Simulation summary

compound	space group	case	theory	remark	result
RuSb₄	P2₁/c	-	PET-MAD-S 1.6 (machine-learned potential)	-	lowest zone-centre optic mode frequency (negative when imaginary) 70.66 cm⁻¹
matlockite-type ClLaO	-	+4.5% biaxial strain in the (100) plane, other dimensions held	PBE	-	lowest zone-centre optic mode frequency (negative when imaginary) 62.64 cm⁻¹; orientationally averaged electronic relative permittivity εr,∞ 4.092; n_avg (long-wavelength limit, mean over directions) 2.023
hexagonal BaO₃Ti	-	-2% uniaxial strain along [1-100]	PBE	-	lowest zone-centre optic mode frequency (negative when imaginary) -157.9 cm⁻¹
CoIr₃Sb₄Zr₄	P-43m	on the lattice of Ti4CoIr3Sb4	PBEsol	-	lowest zone-centre optic mode frequency (negative when imaginary) 117.6 cm⁻¹; orientationally averaged electronic relative permittivity εr,∞ 15.76; n_avg (long-wavelength limit, mean over directions) 3.969; linear birefringence (e-ray index minus o-ray index) 0.000
HfSSe	P3m1	at 2 GPa	PBE+D3(BJ)	-	lowest zone-centre optic mode frequency (negative when imaginary) 113.2 cm⁻¹
Al₄As₂PSb	Pmm2	+0.8% uniaxial strain along [100]	PBEsol	-	lowest zone-centre optic mode frequency (negative when imaginary) 65.55 cm⁻¹
Hf2CN	P4/mmm	-1.6% biaxial strain in the (001) plane	PBE	-	lowest zone-centre optic mode frequency (negative when imaginary) 157.1 cm⁻¹
GeSiW	P3₂12	+0.75% uniaxial strain along [0001]	MACE-MPA-0 (machine-learned potential)	-	lowest zone-centre optic mode frequency (negative when imaginary) 103.7 cm⁻¹
Ruddlesden-Popper Sr2TiO4	I4/mmm	-	rigid-ion Morse (force field)	-	lowest zone-centre optic mode frequency (negative when imaginary) 108.4 cm⁻¹
Cd₃Hg₃Se₈Zn₂	Cmm2	-	PET-OMat-S (machine-learned potential)	-	lowest zone-centre optic mode frequency (negative when imaginary) 22.10 cm⁻¹
AlGa₄InP₆	R3	+1% biaxial strain in the (0001) plane	r2SCAN+D3(BJ)	-	lowest zone-centre optic mode frequency (negative when imaginary) 74.54 cm⁻¹; orientationally averaged electronic relative permittivity εr,∞ 8.986; n_avg (long-wavelength limit, mean over directions) 2.998
Sn	P6₃/mmc	-	GFN1-xTB (tight binding)	-	lowest zone-centre optic mode frequency (negative when imaginary) 24.46 cm⁻¹
WMoO6	P4mm	+1.5% biaxial strain in the (001) plane, other dimensions held	PBE	doubtful	lowest zone-centre optic mode frequency (negative when imaginary) -453.1 cm⁻¹
CaHf₂O₆Sr	Pmm2	-	PBE	-	lowest zone-centre optic mode frequency (negative when imaginary) 65.82 cm⁻¹
S₄SnTi	P-3m1	-	MACE-MPA-0+D3(BJ) (machine-learned potential)	-	lowest zone-centre optic mode frequency (negative when imaginary) 37.28 cm⁻¹
BiO₃Ru	R3c	-	SevenNet-l3i5 (machine-learned potential)	-	lowest zone-centre optic mode frequency (negative when imaginary) 80.13 cm⁻¹
SnGe3	P-3m1	-	LDA	-	lowest zone-centre optic mode frequency (negative when imaginary) 40.29 cm⁻¹
GeHgLi₂O₄	C222₁	-	SevenNet-0+D3(BJ) (machine-learned potential)	-	lowest zone-centre optic mode frequency (negative when imaginary) 22.26 cm⁻¹
C₅HfSi₄	R3m	-	PET-OMat-S (machine-learned potential)	-	lowest zone-centre optic mode frequency (negative when imaginary) 54.20 cm⁻¹
β-Cl₂Mg	-	+1% biaxial strain in the (0001) plane	PBEsol+D3(BJ)	-	lowest zone-centre optic mode frequency (negative when imaginary) 171.9 cm⁻¹
HfO₆Pb₂Ti	P4mm	-	MACE-MPA-0 (machine-learned potential)	-	lowest zone-centre optic mode frequency (negative when imaginary) 18.26 cm⁻¹
GeO₄Sn	Cmmm	-	WC	-	lowest zone-centre optic mode frequency (negative when imaginary) 44.08 cm⁻¹
Ag₂S	Fm-3m	on the lattice of Na2S	PBE+D3(BJ)	doubtful	lowest zone-centre optic mode frequency (negative when imaginary) -106.5 cm⁻¹
Cu₂La	P6/mmm	at 2 GPa	PBE	-	lowest zone-centre optic mode frequency (negative when imaginary) 116.8 cm⁻¹